Computed values

InSb3S2Se2Te2 (space group Cm) by r2SCAN+D3(BJ) → average distance from the In site to its 6 nearest neighbors 2.780 Å